Calculations on a N dopant on a P site complexed with a Mg dopant on an In site (NP–MgIn) in zinc-blende indium phosphide [F-43m] (charge -1, C3v symmetry, local vibrational mode: the 2nd highest of 4, 2-fold degenerate) with DFT (r2SCAN) yield a proportion of the vibrational mode's kinetic energy localised on the nitrogen of the defect of 0.94.
With DFT (r2SCAN), we obtain for a missing O atom complexed with a C dopant on an O site (VO–CO) in polar orthorhombic hafnium oxide [Pca2_1] (charge +2, at a 3-fold site of O, C1 symmetry, local vibrational mode: the only one, an asymmetric O-C-Hf stretch) a proportion of the vibrational mode's kinetic energy localised on the carbon of the defect of 0.73 and a squared amplitude of the normalised mass-weighted eigenvector on one O atom at a distance of 1.51 Å from the defect C of 0.24.
With DFT (r2SCAN), we obtain for a Ca dopant on a Ga site complexed with a B dopant on a Ga site (CaGa–BGa) in wurtzite gallium nitride [P6_3mc] (charge 0, Cs symmetry, local vibrational mode: the 2nd highest of 9) a proportion of the vibrational mode's kinetic energy localised on the boron of the defect of 0.66, a fraction of the mode's kinetic energy on an N atom 1.54 Å from the defect's B (larger fraction of 2 such atoms) of 0.14, a fraction of the mode's kinetic energy on an N atom 1.54 Å from the defect's B (smaller fraction of 2 such atoms) of 0.12, a squared amplitude of the normalised mass-weighted eigenvector on one N atom at a distance of 1.44 Å from the defect B of 0.03 and a vibration angle of the defect's B atom with respect to the c-axis of 90 °.
With DFT (r2SCAN), we obtain for F on O's site next to Na on Zn's site in wurtzite ZnO [P63mc] (charge 0, Cs symmetry, local vibrational mode: the 2nd highest of 2, in a phonon gap) a proportion of the vibrational mode's kinetic energy localised on the fluorine of the defect of 0.82, a mode KE fraction on one Zn at 2.10 Å from defect F (higher of 2 values) of 0.04, a fraction of the mode's kinetic energy on a Zn atom 2.10 Å from the defect's F atom (smaller fraction of 2 such atoms) of 0.04 and a vibration angle of the defect's F atom with respect to the c-axis of 89 °.